Computed values

formula & space group & case & functional & result \\
\hline
ilmenite-type MgSnO3 & R-3 & (0001) surface, 9.4 Å film & SevenNet-l3i5 (machine-learned potential) & surface formation energy 0.8 J/m² \\
tetragonal HfSnSi$_2$O$_8$ & I$\bar{4}$m2 & - & DFT-PBEsol & cell length a 6.541 angstrom; c-axis length 6.014 angstrom; density 6.213 g/cm3; avg. NN distance r$_{NN}$ 1.713 angstrom; Sn–neighbour distance averaged over the 8 closest atoms 2.190 angstrom \\
CoCu & P-6m2 & (11-20) surface, 8.6 Å film & DFT-PBE & DOS near E$_F$ (about ±0.2 eV) 0.987 states/eV per atom; degree of spin polarisation around E$_F$ -72.07 %; maximum spin magnetic moment on a single atom 1.853 Bohr magnetons \\
rhombohedral Ti$_3$NbCN$_3$ & R3m & - & DFT-PBE & DOS near E$_F$ (about ±0.4 eV) 0.395 states/eV per atom \\